{"formula": "amorphous phase of In-Ga-Zn-O with 1:4:1 cation stoichiometry", "case": "Ga atom (bonded to 4 O; 3.38 Å from the defect) at interstitial H (charge -1; as a hydroxyl; nearest metals Ga at 2.4 Å, In at 2.7 Å, Ga at 3.0 Å, Ga at 3.3 Å and Ga at 3.4 Å)", "xc": "LAK on r2SCAN geometries", "remark": "such values missed their lab check; a learned potential made the glass; metals trap two of the electrons, and in HSE06 such forms are almost never as stable as charge +1; includes a lasting rearrangement of the glass", "quadrupole coupling C_Q of ⁷¹Ga [MHz]": 31.3}
{"formula": "an As vacancy near the interface of pseudomorphic In0.5Ga0.5P on GaAs(001)", "case": "2.1 Å into the GaAs from interface 1, at a site bonded to 4 Ga", "xc": "HSE06 hybrid DFT", "remark": "one site in one model; this method missed its lab check; includes rebonding", "mass-weighted displacement ΔQ between the charge states (+1/-1) [amu^½ Å]": 13.8}
{"formula": "the gas-phase reaction MoO2(acac)2 + C6H5OH → MoO2(OC6H5)(acac) + Hacac", "case": "second reactant: a molecular model of a phenolic hydroxyl; surface modeled: an oxidised carbon mask, or a resist; Hacac: acetylacetone (enol), acac: acetylacetonate", "xc": "ωB97M-V on a saddle from the learned potential OrbMol-v2", "remark": "not checked against measurements; DFT didn't confirm this saddle", "transition-state electronic energy relative to the separated reactants (singlet path) [kJ/mol]": -8.7}
{"formula": "Ga-Zn-O in the amorphous phase (Ga:Zn at. ratio 1:1)", "case": "O atom (bonded to 1 Ga and 3 Zn; to 2 Ga and 1 Zn without the defect; 3.22 Å from the defect) at interstitial H (charge -1; as a hydroxyl; nearest metals Zn at 2.4 Å, Ga at 2.5 Å, Ga at 2.6 Å, Zn at 2.7 Å and Ga at 3.0 Å)", "xc": "HSE06 on r2SCAN geometries", "remark": "such values missed their lab check; a learned potential made the glass; metals trap two of the electrons; includes a lasting rearrangement of the glass", "quadrupole coupling C_Q of ¹⁷O [MHz]": 3.50}